DFT results

Q: What does DFT (r2SCAN) give for a Zn atom (with a share of the trapped electrons; neighbours O at 1.93, 2.00 and 2.00 Å; nearest metal In at 2.49 Å; 2.43 Å from the defect) at interstitial H (charge -1; as a hydroxyl; nearest metals Zn at 2.4 Å, In at 2.7 Å, In at 2.8 Å, Zn at 2.9 Å and In at 2.9 Å) in low-density a-InGaZnO₄ (ρ = 4.75 g/cm³) (remark: not checked against measurements; a learned potential made the glass; metals trap two of the electrons, and in HSE06 such forms are almost never as stable as charge +1; includes a lasting rearrangement of the glass; without the cell's charged background, about 0.2 eV higher per unit of positive charge; with the core hole its sign may differ)?
A: The Zn 1s BE shift (initial state only) vs. mean Zn BE of the defect-free film is 0.17 eV and the initial-state Zn 1s core-level binding energy shift relative to the same atom in the defect-free structure is -0.02 eV.